Calculated properties

Mg2Ag4SnGeSe8 (space group C2) by r²SCAN -> mean Ge–neighbor distance (4 nearest neighbors) 2.389 Å, mean Sn–neighbor distance (4 nearest neighbors) 2.546 Å
Si3Ge5 (space group Amm2) by r²SCAN -> mean Ge–neighbor distance (4 nearest neighbors) 2.426 Å
tetragonal ZrGeO₄ (space group I4₁/amd, tetragonal) by HSE06 (remark: doubtful: two programs disagree under PBEsol) -> mean Ge–neighbor distance (4 nearest neighbors) 1.738 Å
monoclinic BaSrGeS₄ (space group P2₁/m, monoclinic) by r²SCAN -> mean Ge–neighbor distance (4 nearest neighbors) 2.208 Å
Zn4In4Ga3Ge (space group P1) by PBEsol -> mean Ge–neighbor distance (4 nearest neighbors) 2.660 Å
Sn3SiGe (space group Imm2) by r²SCAN -> mean Ge–neighbor distance (4 nearest neighbors) 2.602 Å